CsHg2Br4 (space group P1, No. 1), wavelength: 200, thickness: 2000, diameter: 80, bias: 5, gap: HSE06, bands: semilocal
functional: a photodiode's simulation (drift-diffusion, with HSE06's gap and AMSET on r2SCAN's bands)
photodiode 3 dB bandwidth: 0.43 GHz
quantum efficiency at a wavelength of 200 nm: 100 %
bandwidth-efficiency product: 0.43 GHz
J_sat: 34.1 A/cm²

ilmenite-type CuVO3 (space group R-3, No. 148)
functional: a photodiode's simulation (drift-diffusion, with HSE06's gap and AMSET on r2SCAN+U's bands)
photodiode 3 dB bandwidth: 0.37 GHz
bandwidth-efficiency product: 0.37 GHz
J_sat: 52.6 A/cm²
quantum efficiency at a wavelength of 670 nm: 100 %

BaYAgTe3 (space group Cmcm, No. 63)
functional: a photodiode's simulation (drift-diffusion, with HSE06's gap and carriers and r2SCAN+rVV10's spectrum)
remark: for evenly absorbed light, since the calculation absorbs none
photodiode 3 dB bandwidth: 2.777 GHz
J_sat: 696.6 A/cm²

alpha-Al2O3 (space group R-3c), wavelength: 193, thickness: 2000, diameter: 80, bias: 5, gap: HSE06, bands: semilocal, hole mobility: 3
functional: a photodiode's simulation (drift-diffusion from r2SCAN and HSE06, with an input set by hand)
remark: for evenly absorbed light, since the calculation absorbs none
photodiode 3 dB bandwidth: 0.55 GHz
J_sat: 181.9 A/cm²

FeAsS (space group P21/c)
functional: a photodiode's simulation (drift-diffusion, with HSE06's gap and AMSET on r2SCAN's bands)
photodiode 3 dB bandwidth: 1.08 GHz
bandwidth-efficiency product: 1.08 GHz
J_sat: 134.6 A/cm²
quantum efficiency at a wavelength of 670 nm: 100 %

SrCu2O2 (space group I41/amd)
functional: a photodiode's simulation (drift-diffusion, with HSE06's gap and AMSET on r2SCAN's bands)
photodiode 3 dB bandwidth: 0.81 GHz
bandwidth-efficiency product: 0.81 GHz
J_sat: 76.3 A/cm²
quantum efficiency at a wavelength of 248 nm: 100 %

Na3VO4 (trisodium orthovanadate) (space group Pmn2_1, No. 31)
functional: a photodiode's simulation (drift-diffusion, with HSE06's gap and AMSET on r2SCAN's bands)
photodiode 3 dB bandwidth: 0.04 GHz
bandwidth-efficiency product: 0.04 GHz
J_sat: 2.53 A/cm²
quantum efficiency at a wavelength of 193 nm: 100 %

Tl2BeSnTe4 (space group I-42m, No. 121), wavelength: 530, thickness: 500, diameter: 5, bias: 0, gap: HSE06, bands: semilocal, shift: 0.33
functional: a photodiode's simulation (drift-diffusion from r2SCAN+rVV10 and HSE06, with an input set by hand)
remark: with an input set by hand
photodiode 3 dB bandwidth: 3.40 GHz
quantum efficiency at a wavelength of 530 nm: 100 %
bandwidth-efficiency product: 3.40 GHz
J_sat: 627.5 A/cm²

Ba4In2Te2S5 (space group P4/mbm, No. 127)
functional: a photodiode's simulation (drift-diffusion, with HSE06's gap and AMSET on r2SCAN's bands)
photodiode 3 dB bandwidth: 1.98 GHz
bandwidth-efficiency product: 0.372 GHz
J_sat: 1204.8 A/cm²
quantum efficiency at a wavelength of 405 nm: 19 %

SrCa5O6 (space group C2/m, No. 12)
functional: a photodiode's simulation (drift-diffusion, with HSE06's gap and AMSET on r2SCAN's bands)
photodiode 3 dB bandwidth: 4.24 GHz
bandwidth-efficiency product: 4.24 GHz
J_sat: 504.9 A/cm²
quantum efficiency at a wavelength of 193 nm: 100 %

RuPSe (space group P2_1/c, No. 14), wavelength: 850, thickness: 800, diameter: 10, bias: 2.8, gap: HSE06, bands: hse06, shift: -0.29
functional: a photodiode's simulation (drift-diffusion from r2SCAN and HSE06, with an input set by hand)
remark: with an input set by hand
photodiode 3 dB bandwidth: 24.73 GHz
quantum efficiency at a wavelength of 850 nm: 100 %
bandwidth-efficiency product: 24.73 GHz
J_sat: 6599.5 A/cm²

ZrSn2Se4 (space group Pbam)
functional: a photodiode's simulation (drift-diffusion, with HSE06's gap and carriers and r2SCAN+rVV10's spectrum)
photodiode 3 dB bandwidth: 6.57 GHz
bandwidth-efficiency product: 5.55 GHz
J_sat: 3927.6 A/cm²